Computed values

We ran r2SCAN+rVV10 on monoclinic C9H4MnN2O4 (#14) and found that its field gradient Vzz (Mn) is 4.73 ×10²¹ V/m², its field gradient's asymmetry (Mn) is 0.72, its quadrupole coupling size (Mn) is 37.7 MHz and its highest NQR line (Mn) is 10.5 MHz.